Computed values

crystal, case, functional, remark, harmonic vibrational frequency (intensity-weighted average) [cm⁻¹]
low-cristobalite SiO₂(101) (single-silanol coverage: 4.9 nm⁻²), "band of the C-H stretch of CH bonded to two C and Hf (4 modes per cell) at the reacting site after the step O-H* + Hf(MeCp)2Me(OMe) → O-Hf(MeCp)Me(OMe)* + MeCpH, A_cell = 1.6 nm²", DFT-PBEsol, such values missed their lab check in r2SCAN+rVV10; the product may have lower forms, 3131